DFT results

* KYZn6P5 (I4mm): GGA-PBE density 4.430 g/cm^3, mean nearest-neighbor separation 2.571 Å, unit-cell parameter a 3.913 Å, cell parameter along the c axis 33.06 Å, average K-site bond length (20 nearest neighbors) 3.764 Å
* MnCoNi2 (Pmmm): GGA-PBEsol density 9.014 g/cm^3, mean nearest-neighbor separation 2.438 Å, unit-cell parameter a 2.462 Å, lattice parameter b 3.503 Å, cell parameter along the c axis 4.940 Å, average Co-site bond length (12 nearest neighbors) 2.461 Å
* ideal β-cristobalite GeO2: GGA-PBEsol density 2.767 g/cm^3; vs observed: GeO2 (rutile structure, P42/mnm): density = 6.279 g/cm³ (298 K)
* CdZnO2 (Cm): GGA-PBEsol density 6.247 g/cm^3, mean nearest-neighbor separation 2.018 Å, unit-cell parameter a 5.854 Å, lattice parameter b 3.380 Å, cell parameter along the c axis 5.635 Å, lattice angle β of the conventional cell 90.01 °
* Sb2O3 (P-3m1): GGA-PBEsol density 6.989 g/cm^3, mean nearest-neighbor separation 2.255 Å, unit-cell parameter a 3.775 Å, cell parameter along the c axis 5.613 Å, average Sb-site bond length (7 nearest neighbors) 2.396 Å; vs observed: Sb2O3 (valentinite, Pccn): density = 5.76 g/cm³ (printed as specific gravity)
* Mg4ZrN4 (P-43m), biaxial ε∥ = +1.5%, (001) plane: GGA-PBE density 3.299 g/cm^3, mean nearest-neighbor separation 2.134 Å, minimum distance from N to its nearest neighbors 2.118 Å, longest N bond length in the first coordination shell 2.190 Å, strain perpendicular to the (001) plane -0.988 %
* InTe (P-6m2): PBE+D3(BJ) density 5.720 g/cm^3, mean nearest-neighbor separation 2.825 Å, unit-cell parameter a 4.323 Å, cell parameter along the c axis 17.39 Å, average Te-site bond length (3 nearest neighbors) 2.861 Å; vs observed: InTe (tetragonal, I4/mcm): density = 6.29 g/cm³
* Cd2AsI (P3m1): GGA-PBE density 4.921 g/cm^3, mean nearest-neighbor separation 2.714 Å, unit-cell parameter a 4.570 Å, cell parameter along the c axis 7.960 Å, average I-site bond length (4 nearest neighbors) 3.223 Å
* NiRu3Si8 (Pm-3m): GGA-PBE density 5.484 g/cm^3, mean nearest-neighbor separation 2.364 Å, unit-cell parameter a 5.621 Å, average Ru-site bond length (8 nearest neighbors) 2.471 Å
* TbAs (Fm-3m), -0.5% uniaxial deformation along [110]: GGA-PBEsol density 8.149 g/cm^3, mean nearest-neighbor separation 2.876 Å, minimum distance from As to its nearest neighbors 2.876 Å, longest As bond length in the first coordination shell 2.880 Å, strain averaged over the two transverse directions 0.135 %
* La4SbP3 (Pm-3m): GGA-PBE density 5.392 g/cm^3, mean nearest-neighbor separation 3.095 Å, unit-cell parameter a 6.191 Å, average P-site bond length (6 nearest neighbors) 3.095 Å
* Nb2O5 (Pbam): GGA-PBE density 3.577 g/cm^3, mean nearest-neighbor separation 1.843 Å, unit-cell parameter a 5.706 Å, lattice parameter b 12.10 Å, cell parameter along the c axis 3.575 Å, closest interatomic contact involving niobium 1.783 Å; vs observed: Nb2O5 (phase not stated): density = 4.5 g/cm³